{"formula": "B substituting for Si at the coincidence interface of tetragonal WSi2(110) with Ti-terminated TiN(111)", "case": "substituting for Si 0.5 Å from the interface plane, one solute atom per 0.71 nm², matched at 4:9 surface cells, rotated by 0.2°, TiN strained by 1.2% and 0.4%", "xc": "r2SCAN meta-GGA", "remark": "not checked against measurements; an idealized interface, with no sites tried inside the TiN", "E_seg relative to a substitutional site in bulk WSi2 (negative if bound) [eV]": -0.44}
{"formula": "aminated (001) surface of monoclinic HfO2 with bridging NH2 and OH densities of 3.8 and 3.8 nm⁻², respectively", "case": "reaction NH2* + BuSH → SBu* + NH3 (BuSH = butanethiol), supercell area of 1.06 nm²", "xc": "HSE06-D3(BJ)//r2SCAN+rVV10", "remark": "not checked against measurements; the slab has a lower form", "final-state energy with products adsorbed, relative to reactants at infinite separation [eV]": -0.77, "reaction energy from the separated reactants to the separated products [eV]": -0.25, "reaction energy from the separated reactants to the separated products, with the surface annealed [eV]": -0.42, "reaction energy for desorption of the gaseous product [eV]": 0.52}
{"formula": "4H-CSi", "case": "substitutional F on the C site (FC), 4H phase, defect on the C h site, charge state +3, without free-carrier scattering, orientationally averaged", "xc": "r2SCAN + T-matrix and Boltzmann transport", "remark": "this method missed its lab check on dopants that give free carriers; the defect's scattering is probably a little low; rough, as a distortion around the defect is nearly unstable", "lattice thermal conductivity at room temperature for a defect concentration of 1 × 10¹⁷ cm⁻³ [W m-1 K-1]": 426, "k_L (300 K, defect conc. 1e18 cm⁻³) [W m-1 K-1]": 405, "κ_L at room temperature with 1 × 10¹⁹ defects/cm³ [W m-1 K-1]": 329, "lattice thermal conductivity κ_L (300 K, 1e20 defects/cm³) [W m-1 K-1]": 180}
{"formula": "bare MgO (100) substrate", "case": "Zr atom (bonded to 3 N and 5 C, and to O of the surface) of intact adsorbed ZrCp(NMe2)3, adsorbed at an areal density of 0.71/nm²", "xc": "r2SCAN ΔSCF on r2SCAN+rVV10 geometries", "remark": "not checked against measurements; a bond of the surface opens; less sure for a transition metal in a compound", "core-level Zr 3d5/2 binding-energy shift (relative to Zr bonded to 3 N and 5 C in gaseous ZrCp(NMe2)3) [eV]": 0.14, "initial-state part of the Zr 3d5/2 shift (relative to Zr bonded to 3 N and 5 C in gaseous ZrCp(NMe2)3) [eV]": 1.07, "final-state (screening) part of the Zr 3d5/2 shift (relative to Zr bonded to 3 N and 5 C in gaseous ZrCp(NMe2)3) [eV]": -0.93}
{"formula": "Si4O5N2/Si(001)", "case": "Si atom (bonded to 1 H at 1.67 Å and 4 Si at 2.35 to 2.54 Å; bonded to the added H; 8.8 Å into the Si from the interface) at interstitial H (charge -1; 7.9 Å into the Si from the interface) in a stack", "xc": "HSE06 ΔSCF", "remark": "atoms' shifts narrowly missed their lab check; one small model of the interface; the frozen core made Si's shifts 12% too large in test molecules", "Si 2p core-level shift (CLS) referenced to the same atom in the defect-free cell [eV]": -0.50}
{"formula": "elementary step *Al(CH3CH(CH2)CH3)3Br → *Al(CH3CH(CH2)CH3)3 + *Br over the Al-terminated Al3Ta (110) facet", "xc": "rev-vdW-DF2", "remark": "this method missed its lab check", "activation energy (E_a) relative to the adsorbed reactant state [eV]": 0.43}
{"formula": "MnP-type RhSi(011) slab in which one Rh atom 3.3 Å below the Si-terminated surface is replaced by N", "case": "c > a > b cell setting, N does not stay on the site when relaxed", "xc": "rev-vdW-DF2", "height of N relative to the top atomic plane of the clean surface [angstrom]": -3.46, "off-center displacement of N [angstrom]": 1.07, "N–Si NN distance [angstrom]": 1.83, "N–Rh NN distance [angstrom]": 2.12, "net Bader charge of N [e]": -2.01, "largest host-lattice atomic displacement u_max [angstrom]": 0.64}
{"formula": "bare Cu(111)", "case": "ordered monolayer of the phosphonic acid C11H25O3P (R-PO(OH)2 → RPO3H* + ½ H2, R = undecyl), 4.55 molecules per nm², 1 per cell", "xc": "optB88-vdW on rev-vdW-DF2 geometries", "remark": "not checked against measurements", "monolayer formation energy per molecule from the uncoated substrate and the vapor (negative values favorable) [eV]": -2.67}
{"formula": "gas-phase reaction C6H5NH2 + SiF(OSiH3)3 → HF + Si(OSiH3)3(NHC6H5)", "case": "second reactant: a molecular model of a fluoride; surface modeled: silica", "xc": "PW6B95-D3(BJ)//ωB97X-D3(BJ)", "remark": "not checked against measurements", "enthalpy barrier at 298 K with respect to the free reactants on the singlet potential energy surface [kJ mol⁻¹]": 90.2}
{"formula": "SiOH* dissociation to OH* + Si* at the Si-terminated Mo3Si(110) surface", "xc": "harmonic transition-state theory on rev-vdW-DF2", "remark": "this method missed its lab check on barriers", "log10(k_f/s⁻¹) at 200 °C": 7.8, "log10(k_f/s⁻¹) at 300 °C": 8.6, "log10(k_f/s⁻¹) at 400 °C": 9.2, "log10 of the reverse rate coefficient in s⁻¹ per surface site at 300 °C, for unit coverages of the reacting species": 8.1}
{"formula": "wurtzite InN", "sg": "P63mc", "case": "H on N's site, with chemical potentials relative to the elements of -0.71 eV for H and -0.2 eV for N", "xc": "r2SCAN with HSE06 band edges + a hydrogenic model with r2SCAN's band mass", "remark": "an unsure finite-size correction; not checked against measurements", "formation energy (charge +1, Fermi level at VBM) [eV]": 0.40, "formation energy (charge 0, Fermi level at VBM) [eV]": 1.07}
{"formula": "Nb(110) with 7.3×10¹⁴ cm⁻² F adsorbed on the terrace", "case": "etch step *NbF2 + *F → NbF3(g) (the Nb is an adatom, and takes F from the terrace), cell area 1.23 nm²", "xc": "r2SCAN+rVV10", "remark": "the open-shell product is less sure", "ZPE correction to the reaction energy toward the non-interacting products [eV]": -0.04}
{"formula": "C adatom layer on the Si-terminated (111) face of C54-type TiSi2", "case": "A = 1.36 nm²", "xc": "rev-vdW-DF2", "remark": "not checked against measurements", "adsorbate formation energy averaged over the layer, 0.7 nm⁻², with chemical potentials set by CH4(g) and H2(g) [eV]": 1.65, "adsorbate formation energy averaged over the layer, 4.4 nm⁻², with chemical potentials set by CH4(g) and H2(g) [eV]": 1.53}
{"formula": "Si", "sg": "Fd-3m", "case": "ordered alloy with Pb on 1 of 16 Si sites, neutral Si15Pb cell of symmetry F-43m, in shear on (111) along [11-2], other stresses relaxed", "xc": "r2SCAN meta-GGA", "true (Cauchy) shear stress when sheared by 21% [GPa]": 6.74, "true (Cauchy) shear stress when sheared by 24.5% [GPa]": 7.12, "true (Cauchy) shear stress when sheared by 28% [GPa]": 7.49, "true (Cauchy) shear stress when sheared by 31.5% [GPa]": 7.62, "true (Cauchy) shear stress when sheared by 35% [GPa]": 7.49, "true (Cauchy) shear stress when sheared by 38.5% [GPa]": 7.36}
{"formula": "gaseous SnH3Et", "case": "name: ethyltrihydridotin", "xc": "ωB97M-V//ωB97X-D3(BJ)", "remark": "not checked against measurements; the ion is at best metastable", "adiabatic electron affinity [eV]": -0.60, "VDE of the anion [eV]": 0.88}
{"formula": "H interstitial in amorphous Ga-Zn-O (Ga:Zn = 1:2)", "case": "156-atom cell, configuration 3", "xc": "DD-PBE0 + transition-state theory with r2SCAN prefactors", "remark": "a learned potential made the glass; the activation energy is too high, to judge by measurements", "log₁₀ D_q (cm² s⁻¹), q = +1, at 100 °C": -20.1, "log₁₀ D_q (cm² s⁻¹), q = +1, at 200 °C": -15.9, "log₁₀ D_q (cm² s⁻¹), q = +1, at 300 °C": -13.2, "log₁₀ D_q (cm² s⁻¹), q = +1, at 400 °C": -11.3}